Simulation summary

According to r2SCAN meta-GGA, V_Sn^{0} in Mg4Au2Sn (space group R-3m) (28-atom supercell) has an average nearest-neighbor outward relaxation at the defect site of -0.123 angstrom and a greatest distance moved by any host atom of 0.248 angstrom.